Simulation summary

At the r2SCAN meta-GGA level, an O atom (bonded to 1 In and 2 Ga; 3.85 Å from the defect) at an O vacancy holding one H (charge +1; as H on metal; the missing O was bonded to 2 Ga and 2 Zn; nearest metals Ga at 1.8 Å, Ga at 1.9 Å, Zn at 2.6 Å, Zn at 3.3 Å and Zn at 3.6 Å) in reduced-density amorphous InGaZnO4 (ρ = 5.24 g cm⁻³) (remark: not checked against measurements; a learned potential made the glass; without the cell's charged background, about 0.2 eV higher per unit of positive charge; with the core hole its sign may differ) shows an initial-state O 1s core-level binding energy shift relative to the O average in the defect-free film of 0.13 eV and an O 1s BE shift (initial state only, same atom, defective minus pristine) of -0.05 eV.

At the r2SCAN meta-GGA level, Mo on the Ti sublattice at the (011) twin in C54 TiSi2 (solute coverage 3.53 nm⁻², axes a < b < c) (remark: the solute's site lies off the boundary plane) shows a nearest-neighbor Mo-Si distance (shortest) of 2.49 angstrom, a Bader charge q_B of the Mo impurity of 0.20 e and an increase in normal expansion over the pure, solute-free grain boundary of -0.02 angstrom.

According to r²SCAN+rVV10, a gain peak (mostly the O-H stretch of hydrogen-bonded OH bonded to Si; the lower in wavenumber of 2 such) in the infrared difference spectrum (after less before, reacting groups only, field normal to the surface, 20 cm-1 line width) of the step O-H* + SiMe3(NMe2) → O-SiMe2(NMe2)* + CH4 on amorphous SiO2 with a surface OH density of 4.1 nm⁻² (slab model with a cell area of 1.5 nm²) (remark: not checked against measurements; one small patch, and a learned potential made the glass; noisy force constants; the product may have lower forms) has an integrated absorption intensity A gained per cell, as for one IR line of equal height of 280 km/mol.

At the r²SCAN on r²SCAN+rVV10 geometries level, a free-standing Hf0.5Zr0.5O2 slab (parent phase: tetragonal P42/nmc, orientation: (001), cation layers: 8) (indexed on a 3.6 × 3.6 × 5.2 Å cell, Hf and Zr in alternate planes, in-plane lattice relaxed, with areas as cut, bare) (remark: not checked against measurements) shows a relative energy of the parent bulk polymorph, referenced to bulk monoclinic P21/c of 113.7 meV per cation.

At the HSE06-D3(BJ)//r²SCAN+rVV10 level, the reaction HfCl4 → HfCl3* + Cl* (dissociative adsorption) on clean (100) surface of MgO (1.41 nm² simulation cell) (remark: not checked against measurements) shows a ΔE_ads before reaction (negative if bound) of -2.95 eV.

According to transition-state theory on RPBE//r²SCAN+rVV10, the reaction O-H* + (O)2MoF4* → (O)3MoF3* + HF (later ligand exchange; following O-H* + MoF6 → O-MoF5* + HF and then O-H* + O-MoF5* → (O)2MoF4* + HF; the grafted Mo is bonded to two O and one OH of the surface) on hydroxylated (0001) surface of α-Al2O3 with a bridging OH density of 15.3 nm⁻² (1.37 nm² simulation cell) (remark: r2SCAN+rVV10 missed its lab check on barriers; the products lie above the transition state) has a log10(k/s⁻¹) at 100 °C of 6.2, a log10(k/s⁻¹) at 200 °C of 7.6, a log10(k/s⁻¹) at 300 °C of 8.6 and a log10(k/s⁻¹) at 400 °C of 9.2.

At the DFT-LDA level, charge-compensated Sc-doped tetragonal Hf0.5Zr0.5O2 (P42/nmc) with Sc on 6.25% of cation sites and vacancies on 1.56% of O sites (polar-phase (111) in-plane lattice, ε_∥ = -3%, this phase in its lowest-energy epitaxial orientation, single quasirandom Hf15Zr15Sc2O63 supercell) (remark: not checked against measurements; the tetragonal cell is distorted, and is tetragonal only on average) shows an average high-frequency dielectric constant ε_∞ of 5.15.

According to PBE0-D3(BJ)//ωB97X-D3(BJ), the gas-phase dissociative electron attachment e⁻ + Si(NMe2)3(OiPr) → Si(NMe2)2(OiPr)⁻ + NMe2 (remark: not checked against measurements) has an E_th (thermochemical, 0 K) of 3.02 eV.